First-principles data

[HSE06] Al₇Ba₂Ge (space group P4̄m2), Si replacing Al (Si_Al) (site 3 of 5), 1 out of 28: substitution energy E_sub = 0.02 eV
[PBEsol] keithconnite (Pd₂₀Te₇), S replacing Te (S_Te) (12-fold site), 1 out of 14: substitution energy E_sub = 1.09 eV